Simulation summary

aluminium selenide [I4$_{1}$md] | r2SCAN+rVV10 shifted to the HSE06 gap | n(0) 2.24 | electronic dielectric constant 5.00 | n at 589 nm 2.33 | double refraction at long wavelengths 0.001 | Δn at 589 nm 0.004 | Abbe no. 18
AlInAg$_{2}$Se$_{4}$ [I-4] | r2SCAN+rVV10 shifted to the HSE06 gap | n(0) 2.57 | electronic dielectric constant 6.61 | n at 589 nm 2.85 | double refraction at long wavelengths 0.033 | Δn at 589 nm 0.091 | lowest photon energy with direct absorption coefficient α$_{dir}$ ≥ 1 μm⁻¹ 1.74 eV
AuMnCs$_{2}$Cl$_{6}$ [I4/mmm] | r2SCAN+U+rVV10 shifted to the HSE06 gap | n(0) 2.28 | electronic dielectric constant 5.21 | n at 589 nm 1.82 | double refraction at long wavelengths 0.517 | Δn at 589 nm 0.291 | lowest photon energy with direct absorption coefficient α$_{dir}$ ≥ 1 μm⁻¹ 1.29 eV
HgSiPH [P3m1] | r2SCAN+rVV10 shifted to the HSE06 gap | n(0) 2.87 | electronic dielectric constant 8.25 | n at 589 nm 3.96 | double refraction at long wavelengths 0.518 | Δn at 589 nm 1.549 | lowest photon energy with direct absorption coefficient α$_{dir}$ ≥ 1 μm⁻¹ 2.02 eV